According to r²SCAN, a regular Si-Si bond site with nitrogen added near the interface between SiO2 and a (001)-oriented Si substrate (model 3) (at a depth of 1.6 Å in the Si from interface 1) (remark: one site in one model; the defect moves or rebonds away from this site; not checked against measurements) has a passivation reaction energy referenced to molecular N2 (EF at Si mid-gap, negative = exothermic) of -1.48 eV and a reaction energy for passivation by NH3 with release of 3/2 H2 (EF at Si mid-gap, negative = exothermic) of -0.49 eV.